Simulation summary

crystal	symmetry	system	method	remark	²⁹Si isotropic hyperfine coupling constant [MHz]	axial component b of the ²⁹Si hyperfine tensor (A∥ = a + 2b) [MHz]
low quartz (SiO2)	-	carbon interstitial (C_i), charge -1, spin 1/2, about C1 symmetry, nucleus: Si with 3 O at 1.62 to 1.63 Å and 1 C at 1.81 Å, 1.81 Å from the atom with the most spin, mean of 2 alike	PBEsol on HSE06 geometries	the isotropic part lacks core polarization	35.0	-3.18
diamond cubic Si	Fd-3m	osmium interstitial (Os_i), charge -1, spin 1/2, about D2d symmetry, nucleus: Si with 4 Si at 2.30 to 2.39 Å and 1 Os at 2.46 Å, 2.46 Å from the atom with the most spin, mean of 4 alike	r2SCAN on HSE06 geometries	the isotropic part lacks core polarization	-21.4	-10.1
4H-SiC	P63mc	B on C's site next to B on C's site, 4H polytype, charge -1, spin 1/2, on the quasi-cubic site of C and the quasi-cubic site of C, about Cs symmetry, nucleus: Si with 3 C at 1.89 to 1.91 Å and 1 B at 1.92 Å, 1.92 Å from the atom with the most spin, mean of 2 alike	HSE	the isotropic part lacks core polarization	14.8	0.39
beta-Si3N4	-	hydrogen–titanium complex (H_i–Ti_Si), charge 0, spin 1/2, about Cs symmetry, nucleus: Si with 4 N at 1.69 to 1.76 Å, 2.96 Å from the atom with the most spin, mean of 2 alike	HSE	the isotropic part lacks core polarization	-4.82	0.38